## Mg5HgGa3Al (space group P4mm)
r2SCAN, for the best-conducting or the mean polarisation results
lowest plasmon excitation energy (polarization-averaged or polarized along the best-conducting direction): 12.94 eV

## TiV2C (space group I4/mmm), wavelength: 450, thickness: 10
PBE, for the best-conducting or the mean polarisation results
lowest plasmon excitation energy (polarization-averaged or polarized along the best-conducting direction): 11.04 eV

## YIrP (space group P-6m2)
r2SCAN, for the best-conducting or the mean polarisation results
lowest plasmon excitation energy (polarization-averaged or polarized along the best-conducting direction): 18.16 eV

## CaMgPd (space group Pnma)
r2SCAN, for the best-conducting or the mean polarisation results
lowest plasmon excitation energy (polarization-averaged or polarized along the best-conducting direction): 7.30 eV

## CaPd2Zn3 (space group P6/mmm)
r2SCAN, for the best-conducting or the mean polarisation results
lowest plasmon excitation energy (polarization-averaged or polarized along the best-conducting direction): 6.96 eV

## KCu4S3 (space group P4/mmm)
r2SCAN+rVV10, for the best-conducting or the mean polarisation results
lowest plasmon excitation energy (polarization-averaged or polarized along the best-conducting direction): 1.04 eV

## KCu2S2 (space group Pnnm)
r2SCAN, for the best-conducting or the mean polarisation results
lowest plasmon excitation energy (polarization-averaged or polarized along the best-conducting direction): 2.01 eV

## SrCd5Zn2 (space group Immm)
r2SCAN, for the best-conducting or the mean polarisation results
lowest plasmon excitation energy (polarization-averaged or polarized along the best-conducting direction): 9.34 eV

## HgTlBi (space group P3m1), wavelength: 800, thickness: 10
PBEsol, for the best-conducting or the mean polarisation results
lowest plasmon excitation energy (polarization-averaged or polarized along the best-conducting direction): 9.96 eV

## Cu5Zn4Ga (space group C2/m)
r2SCAN, for the best-conducting or the mean polarisation results
lowest plasmon excitation energy (polarization-averaged or polarized along the best-conducting direction): 14.01 eV

## SrNiGe (space group Pnma)
r2SCAN, for the best-conducting or the mean polarisation results
lowest plasmon excitation energy (polarization-averaged or polarized along the best-conducting direction): 12.70 eV

## Hg4ZrCl5 (space group Cmmm), wavelength: 633, thickness: 10
r2SCAN+rVV10, for the best-conducting or the mean polarisation results
lowest plasmon excitation energy (polarization-averaged or polarized along the best-conducting direction): 3.16 eV